DFT results

Compound	Functional	Remark	Static dielectric constant
melt-quenched amorphous hafnium aluminum silicon oxide (Al/(Hf+Al+Si) = 0.33, Si/(Hf+Al+Si) = 0.32)	r²SCAN	a learned potential made the glass	9.725
melt-quenched amorphous indium zinc gallium tin oxide (Zn/(In+Zn+Ga+Sn) = 0.29, Ga/(In+Zn+Ga+Sn) = 0.25, Sn/(In+Zn+Ga+Sn) = 0.13)	r²SCAN	a learned potential made the glass	14.674